| Crystal | Symmetry | System | Functional | Remark | Result |
|---|---|---|---|---|---|
| amorphous In-Zn oxide (In:Zn = 1:2) | - | Zn atom (bonded to 5 O; to 4 O without the defect; 2.23 Å from the defect) at interstitial H (charge -1; as a hydroxyl; nearest metals Zn at 2.2 Å, Zn at 2.4 Å, Zn at 2.5 Å, In at 2.7 Å and In at 2.7 Å) | LAK on r²SCAN geometries | such values missed their lab check; a learned potential made the glass; metals trap two of the electrons, and in HSE06 such forms are almost never as stable as charge +1; includes a lasting rearrangement of the glass | ⁶⁷Zn C_Q 21.0 MHz |
| gaseous Ni(CO) | - | name: carbonylnickel | binary-encounter-Bethe (BEB) theory on G0W0 levels//ωB97X-D3(BJ) | not checked against measurements | peak electron-impact total ionization cross section (TICS) 8.50 Å²; electron energy at the ionization cross section maximum 104 eV |
| the aqueous reaction H3PO4 + Si(OH)3(OGeF3) → P(O)(OH)2(OGeF3) + Si(OH)4 | - | undissociated molecules at 1 mol/L in pure water, no explicit solvent | PBE0-D3(BJ)/SMD//B3LYP-D4 | checked against only a few measurements | ΔG_rxn at 25 °C 16.4 kJ mol⁻¹ |
| α-AlF3(01-12) at its sixfold site | - | reaction Al* + 3 F* + 3 HCl(g) → Al vacancy + AlCl3(g) + 3 HF(g) at a top Al atom (originally bonded to 6 F), 1.92 nm² cell | rev-vdW-DF2//r²SCAN+rVV10 | r2SCAN+rVV10 missed its lab check on which materials etch | ΔE_rxn per atom removed (overall reaction) 5.53 eV |
| aluminum | Fm-3m | Ge_Al at the 60° 1/2⟨110⟩ dislocation, Burgers vector 1/2⟨110⟩, line along ⟨110⟩, glide plane (111), one defect per 8.5 Å of line | GGA-PBEsol | - | nearest-neighbor distance of Ge in the bulk 2.85 Å; Löwdin charge of Ge in the bulk -0.09 e |
| pristine tetragonal SrTiO₃(001) with SrO termination | - | etch step SF6(g) → 2 F (each on 2 Sr) + SF4 (on 1 Sr), where the SF4 is held only through its F, with no bond from its S to the surface (SF6 breaking its S-F bond), 1.21 nm² cell | r²SCAN+rVV10 | - | Bader atomic charge of the reacting strontium atom in the transition-state structure 1.64 e; Bader atomic charge of the reacting oxygen atom in the transition-state structure -1.31 e; Bader atomic charge of the reacting sulfur atom in the transition-state structure 3.18 e; Bader atomic charge of the reacting fluorine atom in the transition-state structure -0.58 e |
| zinc-blende gallium antimonide | F-43m | nickel atom occupying a gallium lattice site, net spin 2 μB at charge -1 and 1 μB at charge -2 | r²SCAN | one charge would lose its carrier to a band; this method missed its lab check | (−/2−) defect level above the top of the valence band 0.55 eV; (−/2−) defect level below the bottom of the conduction band -0.13 eV |
| reactant-complex minimum on the gas-phase potential energy surface for the protolysis IrCl(CO)₃ + HN(CH₃)₂ → Ir(N(CH₃)₂)(CO)₃ + HCl | - | singlet | ωB97X-D3(BJ) | - | H–Cl distance (bond formed in the reaction) 2.59 Å; MBO of the H–Cl bond that forms in the reaction 0.04 |
| substrate-free ZrO₂ film 6 cation layers thick, cut parallel to the (-111) plane of the monoclinic P21/c crystal | - | bare, doped with 2 Sm for Zr and 1 O vacancy per 44 Å² cell, dopants in the second cation layer | PBEsol on r²SCAN+rVV10 geometries | not checked against measurements; includes a move of the O vacancy to the surface | Sm dopant solution energy vs. bixbyite Sm₂O₃ taken in and monoclinic ZrO₂ expelled 0.172 eV per Sm; vacuum-level step change ΔΔE_vac (doped minus undoped, dopant side minus opposite side) -0.26 eV |
| TiSi2 | Cmcm | Bi on Ti's site | RPBE on r²SCAN geometries | not checked against measurements | solution energy of Bi relative to bulk Bi and bulk Ti 6.76 eV |
| the gas-phase ion-pair formation e⁻ + AsMe2(OiPr) → AsMe2⁻ + OiPr⁺ (rearranged) + e⁻ | - | - | PBE0-D3(BJ)//ωB97X-D3(BJ) | not checked against measurements | thermodynamic energy threshold E_thr at 0 K 8.05 eV |
| molybdenum phosphide | P-6m2 | nickel atom occupying a molybdenum lattice site | optB86b-vdW on r²SCAN geometries | not checked against measurements | solution energy of Ni relative to bulk Ni and bulk Mo 1.52 eV |
| Cl substituting for Al at the Σ3 (111)[1-10] symmetric tilt grain boundary in CsCl-type IrAl | - | one solute atom per 0.62 nm² | r²SCAN | not checked against measurements | solute binding energy at the most stable site relative to a substitutional site in bulk IrAl, negative if bound -1.91 eV |
| OH adsorbed on Mo(110) precovered with 2.3 (EtCp) per nm² | - | 1.75 nm² cell | RPBE//rev-vdW-DF2 | the same calculation in rev-vdW-DF2 missed its lab check on clean surfaces | formation energy referenced to gas-phase H₂O and H₂ -0.50 eV |
| Si(100)-(2×1) with every dimer capped by one OH and one H, the OH groups aligned on one side of the row | - | Co atom (in C3HCoNO4; bonded to 3 C and N, and to Si of the surface) of reacted Co(CO)3(NO) (turned into C3HCoNO4 (with H from the slab, on Si)), coverage 0.85 per nm² | PBEsol ΔSCF on r²SCAN+rVV10 geometries | not checked against measurements; the surface is metastable, as it has a lower form; other products may be lower; less sure for a transition metal in a compound | Co 2p3/2 XPS chemical shift with respect to Co bound to N and 3 C in gas-phase Co(CO)₃(NO) -3.07 eV |
| single Sr atom on freestanding 1T-ZrS₂ monolayer with two S vacancies at nearest sites on opposite faces | - | - | rev-vdW-DF2 on r²SCAN+rVV10 geometries | not checked against measurements; the empty opening is metastable; assumes that the spin changes freely | penetration barrier through the sheet from the landing site 1.64 eV |
| (101)-oriented alpha-cristobalite SiO₂ with a silanol number of 4.9 OH/nm2 (all single silanols) | - | reaction Mg-O-H* + SiCl4 → Mg-O-SiCl3* + HCl (next cycle's ligand exchange; following O-H* + MgCp2 → O-Mg(C5H5)* + CpH and then O-Mg(C5H5)* + H2O → O-Mg(OH)* + CpH; the grafted Mg is bonded to two O and one OH of the surface), 1.63 nm² cell | r²SCAN+rVV10 | this method missed its lab check on barriers; a higher saddle may lie on the way; the starting surface has a lower form | activation energy from an intermediate 0.40 eV; transition-state energy relative to the separated reactants -1.08 eV; Eb,rev from an intermediate state 0.21 eV; maximum rise in energy from any state to a later one on the full reaction and desorption profile 0.74 eV |
| monoclinic HfO2 | P21/c | Cr on Hf's site, charge -1, 3 unpaired electrons, no free-carrier scattering, 1e20 defects/cm³, averaged over directions | HSE06 (partly with r²SCAN force constants) + T-matrix and Boltzmann transport | the same calculation in r2SCAN missed its lab check on dopants that give free carriers; the defect's scattering is probably a little low; leaves out scattering by the defect's spin or reorientation; the host's anharmonic force constants fit less well than usual | lattice thermal conductivity suppression (1 − κL/κL,0) at room temperature 9.0 %; additional thermal resistivity at room temperature 7.6 m K/kW |
| amorphous phase of In-Ga-Zn-O with 2:1:3 cation stoichiometry | - | O atom (bonded to 1 Ga and 2 Zn; 3.19 Å from the defect) at an O vacancy (charge +2; the missing O was bonded to 2 In and 2 Zn; nearest metals In at 2.4 Å, In at 2.4 Å, Zn at 2.6 Å, Zn at 3.4 Å and Zn at 3.5 Å) | r²SCAN | such values missed their lab check; a learned potential made the glass | C_Q (e²qQ/h) of ¹⁷O 2.03 MHz; asymmetry ηQ of the quadrupole coupling tensor 0.76 |
| reaction of HF with Si(OH)₃–OSi(OH)₃ (model compound for SiO₂) that cleaves the Si–O linkage in aqueous solution | - | 4 further explicit waters, etchant at 1 mol/L, an alternative to the lowest path found, associative path | r²SCAN-D4/SMD//B3LYP-D4 | this method missed its lab check | effective activation Gibbs energy at 25 °C (maximum rise above the lowest preceding minimum, reactants included) 52.6 kJ mol⁻¹ |
| diamond(111) fully terminated by H, one H per top-layer C atom | - | ordered monolayer of the alkene C20H40 (C-H* + R-CH=CH2 → C-CH2CH2R*, R = octadecyl), 3.65 molecules per nm², 1 per cell | optB88-vdW on rev-vdW-DF2 geometries | not checked against measurements | per-molecule reaction energy ΔEr (from the uncoated surface and gaseous reactant, ΔEr < 0 favorable) -2.29 eV |
| gaseous RuH3F2 | - | - | ωB97X-D3(BJ) | - | electric dipole magnitude 1.13 D |
| amorphous phase of In-Ga-Zn-O with 2:3:1 cation stoichiometry | - | O atom (bonded to 2 In and 1 Ga; 3.10 Å from the defect) at an O vacancy (charge 0; the missing O was bonded to 2 In and 2 Ga; nearest metals In at 1.9 Å, Ga at 1.9 Å, Ga at 2.4 Å, In at 2.4 Å and In at 3.6 Å) | r²SCAN | such values missed their lab check; a learned potential made the glass | C_Q (e²qQ/h) of ¹⁷O 5.14 MHz; asymmetry ηQ of the quadrupole coupling tensor 0.12 |
| amorphous SiO₂ with an amorphous Al₂O₃ overlayer | - | O atom (bonded to 3 Al at 1.78 to 1.94 Å; 3.5 Å from the defect's centre; 3.7 Å into the amorphous Al2O3 from the other interface) at an O vacancy (charge 0; 4.4 Å into the amorphous Al2O3 from the interface) in a stack | HSE06 ΔSCF | atoms' shifts narrowly missed their lab check; one small model of the interface; includes a wider rearrangement of the stack; atoms move off their sites | O 1s BE shift vs. the same atom without the defect 0.16 eV |
| palladium silicide | P-62m | copper atom occupying a silicon lattice site, the lowest of the inequivalent sites, rich limits set by the pure elements or spontaneous vacancies, ignoring other compounds | r²SCAN | not checked against measurements | solution energy of Cu under Pd-rich conditions, relative to bulk Cu -0.54 eV; solution energy of Cu under Si-rich conditions, relative to bulk Cu 1.54 eV |
| amorphous oxide of In and Ga in the atomic ratio 1:2 | - | Ga atom (neighbours O at 1.84, 1.95, 1.99 and 2.02 Å; H at 1.71 Å; nearest metal Ga at 2.97 Å; 1.71 Å from the defect) at an O vacancy holding one H (charge +1; as H on metal; the missing O was bonded to 3 In and 1 Ga; nearest metals Ga at 1.9 Å, In at 2.1 Å, In at 2.3 Å, In at 2.7 Å and In at 3.6 Å) | HSE06 on r²SCAN geometries | such values missed their lab check; a learned potential made the glass | C_Q (e²qQ/h) of ⁷¹Ga -8.0 MHz; asymmetry ηQ of the quadrupole coupling tensor 0.55 |
| formation of AlH(CH₃)* and CH₃* from AlH(CH₃)₂* on the Al/Sc-terminated (111) facet of Al₃Sc already carrying 10.3 Sc adatoms per nm² | - | 1.16 nm² cell | rev-vdW-DF2 | this method puts whole depositions too far uphill; the program warned about an electronic state; it may split as it lands; an adsorbed state may be short-lived | reaction energy for separately adsorbed reactants and products -0.22 eV |
| zinc-blende GaAs | F-43m | Hf on Ga's site, charge 0, spin 1/2, about D2 symmetry, nucleus: As with 4 Ga at 2.45 to 2.46 Å, 6.2 Å from the atom with the most spin, mean of 4 alike | r²SCAN on HSE06 geometries | another electronic state than HSE06's; the isotropic part lacks core polarization; in a test radical the isotropic part was over 25% off the all-electron value | isotropic part of the ⁷⁵As hyperfine interaction 0.63 MHz; ⁷⁵As anisotropic HFCC (A∥ − A_iso)/2 0.17 MHz |
| amorphous InGaZnO4 of low density (5.53 g/cm³) | - | In atom (neighbours O at 2.09, 2.12, 2.13, 2.16 and 2.26 Å; H at 2.34 Å; nearest metal Ga at 3.02 Å; 2.34 Å from the defect) at an O vacancy holding one H (charge 0; as H on metal; the missing O was bonded to 2 In, 1 Ga and 1 Zn; nearest metals Ga at 1.8 Å, In at 2.0 Å, In at 2.5 Å, Zn at 2.6 Å and In at 3.2 Å) | LAK on r²SCAN geometries | not checked against measurements; a learned potential made the glass; the isotropic part lacks core polarization; this form is never the stable one in HSE06 | isotropic part of the ¹¹⁵In hyperfine tensor 58.0 MHz; principal value of A(¹¹⁵In) with the smallest magnitude 53.3 MHz; principal value of A(¹¹⁵In) with the second-largest magnitude 53.6 MHz; principal hyperfine parameter Aii of ¹¹⁵In (largest in magnitude) 67.1 MHz |
| ZB indium(III) phosphide | - | nickel atom occupying an indium lattice site, charge -1, 2 unpaired electrons, no free-carrier scattering, 1e20 defects/cm³ | PBEsol (partly with r²SCAN force constants) + T-matrix and Boltzmann transport | the same calculation in r2SCAN missed its lab check on dopants that give free carriers; the defect's scattering is probably a little low; leaves out scattering by the defect's spin or reorientation; from a small supercell, whose images affect the defect strongly; sensitive to a small gap between the defect's levels | mean phonon-defect scattering rate τ⁻¹ at a frequency of 0.5 THz 1.9 ns⁻¹; mean phonon-defect scattering rate τ⁻¹ at a frequency of 1 THz 140 ns⁻¹; mean phonon-defect scattering rate τ⁻¹ at a frequency of 1.5 THz 59 ns⁻¹; mean phonon-defect scattering rate τ⁻¹ at a frequency of 2 THz 69 ns⁻¹; mean phonon-defect scattering rate τ⁻¹ at a frequency of 3 THz 76 ns⁻¹ |
| HfSiO₄ on (001)-oriented Si | - | Hf atom (bonded to 4 O at 1.92 to 2.27 Å and 1 Si at 2.81 Å; 2.0 Å from the defect's centre; 1.6 Å into the amorphous HfSiO4 from the interface) at an O vacancy (charge 0; 2.8 Å into the amorphous HfSiO4 from the interface) in a stack | r²SCAN ΔSCF on HSE06 geometries | atoms' shifts narrowly missed their lab check; one small model of the interface; includes a wider rearrangement of the stack; atoms move off their sites; without the defect, a final state kept from drawing electrons into an empty level; the frozen core made Hf's shifts 21% too large in test molecules | Hf 4f BE shift vs. the same atom without the defect -0.65 eV |
| Ga vacancy with added 2 H near the interface of Al2O3 on As-terminated In0.5Ga0.5As(001) | - | 5.4 Å into the In0.5Ga0.5As from interface 1, the upper As-terminated (001) face of In0.5Ga0.5As against Al2O3 | r²SCAN | one site in one model; the defect moves or rebonds away from this site; not checked against measurements | passivation reaction energy relative to H₂ molecules, with the Fermi level at In₀.₅Ga₀.₅As midgap (negative if exothermic) -0.59 eV |